First-principles data

Compound, Space group, Case, Functional, Remark, Result
monoclinic Ga2O3, -, "Be_Ga-Hf_Ga, charge +1, spin 1/2, on the Ga site with 4 O at a mean 1.84 Å and the Ga site with 6 O at a mean 2.00 Å, about C1 symmetry, nucleus: Be with 4 O at 1.60 to 1.87 Å, part of the defect, 1.87 Å from the atom with the most spin", HSE06, -, p-orbital spin population in the atom's PAW sphere -0.005 electrons
bare Ni(111), -, "C atom (in C2H5S; bonded to 3 H and C) of reacted EtSH (split into C2H5S (on Ni) and H (on Ni)), coverage 1.20 per nm²", PBEsol ΔSCF on r2SCAN+rVV10 geometries, "its lab check passed, but had no case like this; other products may be lower; the hole is probably overscreened in this small cell", "C 1s binding energy (referenced to the Fermi level, calibrated to one measured line) 284.75 eV"
the reaction cyclo[C(CH3)(NCH3)N(CH3)SiH]* → cyclo[C(CH3)(NCH3)N(CH3)Si]* + H* on Ni/Si-terminated NiSi(010) (axes b < a < c), -, -, harmonic transition-state theory on RPBE//rev-vdW-DF2, "only an estimate, as no saddle converged", log10 of the forward rate constant in s⁻¹ at 200 °C 10.7; log10 of the forward rate constant in s⁻¹ at 300 °C 11.0; log10 of the forward rate constant in s⁻¹ at 400 °C 11.2
4H-SiC, P63mc, "interstitial W, 4H polytype, charge +4, atom: C with 1 W at 1.87 Å and 3 Si at 1.89 to 2.06 Å, 1.9 Å from the defect", r2SCAN ΔSCF, such values missed their lab check, "C 1s BE shift referenced to the same crystallographic site in the pristine host 2.78 eV; C 1s binding energy minus its site-averaged value in the defect-free lattice 2.75 eV; initial-state component of the carbon 1s XPS chemical shift, referenced to the same crystallographic site in the defect-free host 3.40 eV; final-state relaxation contribution to the C 1s BE shift from the perfect-lattice value at the same site -0.62 eV"
cubic GaSb, "F-43m, cubic", "O on Sb's site at the antiphase boundary on (110), q = +1, with respect to the same defect in the bulk", HSE06 on r2SCAN geometries (VASP), "not checked against measurements; the charge may not stay on the guest; may be too low, as whole planes slid", relative energy of the site adjacent to 3 Ga and 1 Sb atoms at a distance of 1.2 Å from the middle of the fault 0.406 eV; site energy at 3.2 Å from the fault center with 4 Ga neighbors -0.072 eV
wurtzite GaN, "P63mc, hexagonal", "Pt_i defect, charge +1, spin 1/2, about C1 symmetry, nucleus: N with 3 Ga at 1.90 to 2.10 Å and 1 Pt at 1.95 Å, 1.95 Å from the atom with the most spin", HSE06, -, principal component of A(¹⁴N) with the smallest absolute value -2.79 MHz; intermediate-magnitude principal value of the ¹⁴N hyperfine tensor -3.25 MHz; largest-magnitude principal value of the ¹⁴N hyperfine tensor 45.8 MHz; core contribution to A_iso(¹⁴N) -16.6 MHz
cleavage of the Si–N bond in the silicon nitride model cluster Si(NHSiH3)F2-NHSiH3 by aqueous OH⁻ in the presence of N(CH3)4⁺, -, associative route in 1 M pre-associated etchant with 3 extra explicit solvent waters, r2SCAN-D4/SMD//B3LYP-D4, this method missed its lab check; the change with temperature is unreliable; ωB97M-V's Si-N barriers are far below those from measured etch rates, common logarithm of the transition-state theory (TST) rate per bond per second with 1 molar pre-associated etchant at 80 °C 6.8
amorphous 3:1:2 indium-gallium-zinc oxide, -, "Zn atom (bonded to 4 O; 3.88 Å from the defect) at an O vacancy with one H 2.8 Å away (charge -1; as H on metal; the missing O was bonded to 1 In, 1 Ga and 2 Zn; the metals nearest to the vacant site are Ga at 1.5 Å, In at 1.8 Å, Zn at 2.7 Å, Zn at 2.9 Å and Zn at 3.0 Å)", r²SCAN, "not checked against measurements; a learned potential made the glass; it may ionize in a larger cell; metals trap two of the electrons, and in HSE06 such forms are almost never as stable as charge +1; without the cell's charged background, about 0.2 eV higher per unit of positive charge; with the core hole its sign may differ", "Zn 1s binding energy shift without final-state effects, relative to the Zn average in the defect-free film -0.12 eV; initial-state Zn 1s core-level shift (CLS) from the same atom's binding energy in the pristine structure -0.20 eV"